Calculated properties

The (100) surface of Ga3PAs2 (space group I-4m2) (7.9 Å film) was studied in PBEsol, where its electron affinity equals 4.1 eV. Within revPBE+D3(BJ), a two-dimensional crystal of ordered BiSbSe₀.₅Te₂.₅ (remark: doubtful) is found to have an electron affinity of 4.4 eV.